DFT results

C1 Mo1 Si1 W1 (space group P3m1, No. 156), biaxial ε_∥ = -1%, (0001) plane
functional: PBEsol
lattice constant a: 2.932 Å
lattice constant c: 6.554 Å
density: 10.89 g/cm³
mean distance to the nearest neighbour: 2.270 Å
shortest distance from Mo to its first shell of neighbours: 2.198 Å
longest distance from Mo to its first shell of neighbours: 2.198 Å

Fe1 Nb1 O6 Pb2 (space group Pmm2, No. 25), NM calculation
functional: PBEsol
lattice constant a: 3.912 Å
lattice constant b: 7.775 Å
lattice constant c: 3.966 Å
density: 9.074 g/cm³
mean distance to the nearest neighbour: 2.032 Å
experiment: PbNb0.5Fe0.5O3 (alloy, rhombohedral perovskite, R3m): density 8.47 g/cm³ (ceramic, 298 K, X-ray density, X-ray diffraction)

Ag4 Cu1 Ni1 Sn2 (space group Pm, No. 6), biaxial ε_∥ = -2.4%, (001) plane
functional: PBE
lattice constant a: 4.947 Å
lattice constant b: 4.535 Å
lattice constant c: 6.210 Å
density: 9.430 g/cm³
mean distance to the nearest neighbour: 2.793 Å
shortest distance from Ni to its first shell of neighbours: 2.722 Å

N3 Nb2 Ta1 (space group P21/m, No. 11), under uniaxial strain of +2% in the [001] direction
functional: r2SCAN
lattice constant a: 5.383 Å
lattice constant b: 3.069 Å
lattice constant c: 7.810 Å
density: 10.53 g/cm³
mean distance to the nearest neighbour: 2.189 Å
shortest distance from N to its first shell of neighbours: 2.166 Å

Al2 La1 Lu1 O6 (space group I-42m, No. 121)
functional: PBE
lattice constant a: 5.293 Å
lattice constant c: 7.563 Å
density: 7.271 g/cm³
mean distance to the nearest neighbour: 2.002 Å
shortest distance from Al to its first shell of neighbours: 1.891 Å
longest distance from Al to its first shell of neighbours: 1.923 Å

Pb1 Se1 (space group Cmcm, No. 63), at 1 GPa
functional: rev-vdW-DF2
lattice constant a: 4.246 Å
lattice constant b: 11.82 Å
lattice constant c: 4.455 Å
density: 8.502 g/cm³
mean distance to the nearest neighbour: 2.840 Å
shortest distance from Se to its first shell of neighbours: 2.840 Å
experiment: Pb1 Se1 (clausthalite, cubic, Fm-3m) at ambient pressure: density 8.1 g/cm³ (single crystal)

Al1 Ga3 In2 N6 (space group Pm, No. 6), biaxial ε_∥ = +1.5%, (001) plane
functional: PBE
lattice constant a: 5.819 Å
lattice constant b: 3.361 Å
lattice constant c: 8.135 Å
density: 5.739 g/cm³
mean distance to the nearest neighbour: 1.986 Å
shortest distance from In to its first shell of neighbours: 2.118 Å

Bi1 Sb1 (space group P2/c, No. 13)
functional: PBEsol
lattice constant a: 4.550 Å
lattice constant b: 8.869 Å
lattice constant c: 7.675 Å
density: 8.486 g/cm³
mean distance to the nearest neighbour: 2.966 Å
β of the conventional cell: 123.3 °
experiment: Bi1 Sb1 (R-3m): density 8.392 g/cm³ (284.15 K, specific gravity of Bi-Sb alloy)

Cr2 Mo4 O17 Sc1 (space group P-3m1, No. 164)
functional: PBE+U
lattice constant a: 5.645 Å
lattice constant c: 12.19 Å

Ag1 Al1 Cu1 Pt1 (space group Pmmm, No. 47)
functional: PBE
lattice constant a: 3.634 Å
lattice constant b: 3.900 Å
lattice constant c: 4.179 Å
density: 11.03 g/cm³
mean distance to the nearest neighbour: 2.665 Å
shortest distance from Cu to its first shell of neighbours: 2.665 Å

La4Y2O9 (space group R3), -0.5% biaxial strain in the (0001) plane
functional: PBEsol
lattice constant a: 6.587 Å
lattice constant c: 17.99 Å
density: 6.467 g/cm³
mean distance to the nearest neighbour: 2.322 Å
shortest distance from Y to its first shell of neighbours: 2.210 Å
longest distance from Y to its first shell of neighbours: 2.257 Å

Cu6 Mn1 O8 (space group Fm-3m, No. 225)
functional: PBE+U
lattice constant a: 9.179 Å

10H-ZnS, under uniaxial strain of +3% in the [0001] direction
functional: PBE
lattice constant a: 3.824 Å
lattice constant c: 32.39 Å
density: 3.945 g/cm³
mean distance to the nearest neighbour: 2.364 Å
shortest distance from S to its first shell of neighbours: 2.363 Å
longest distance from S to its first shell of neighbours: 2.398 Å
experiment: unstrained ZnS (wurtzite 10H, P63mc): a = 3.824, c = 31.2 Å; unstrained ZnS (wurtzite, P63mc): density 4 g/cm³

Co1 Fe1 Ni2 (space group Cm, No. 8), biaxial ε_∥ = +2%, (001) plane
functional: LDA
lattice constant a: 8.208 Å
lattice constant b: 2.463 Å
lattice constant c: 4.200 Å
density: 9.251 g/cm³
mean distance to the nearest neighbour: 2.424 Å
shortest distance from Fe to its first shell of neighbours: 2.433 Å

ordered MoSe1.5Te0.5 (space group Pmm2, No. 25), biaxial ε_∥ = -2.25%, (010) plane
functional: PBE+D3(BJ)
lattice constant a: 3.258 Å
lattice constant b: 13.19 Å
lattice constant c: 5.633 Å
density: 7.637 g/cm³
mean distance to the nearest neighbour: 2.547 Å
shortest distance from Se to its first shell of neighbours: 2.513 Å

O6 Pb2 Ti1 Zr1 (space group Fm-3m, No. 225), at 5 GPa
functional: r2SCAN
lattice constant a: 8.023 Å
density: 8.353 g/cm³
mean distance to the nearest neighbour: 2.135 Å
shortest distance from Pb to its first shell of neighbours: 2.837 Å
longest distance from Pb to its first shell of neighbours: 2.837 Å
change in volume: -2.572 %